Calculated properties

[GGA-PBEsol] spinel cadmium selenochromite (Fd3̄m, cubic): maximum atom-resolved spin moment = 2.820 Bohr magnetons
[GGA-PBE] thortveitite-type YPS (remark: doubtful: it includes the strain energy of another functional's geometry): formation energy = -3.19 eV atom⁻¹
[DFT-LDA] Ni (nickel), (111) surface plane, 6.0 Å film: density of states within about 0.2 eV of the Fermi energy = 1.888 states/eV per atom, spin polarization near EF = -83.56 %, maximum atom-resolved spin moment = 0.744 Bohr magnetons
[GGA-PBE] magnesium platinum oxide MgPtO₂ (R3̄m, rhombohedral): formation energy = -1.45 eV atom⁻¹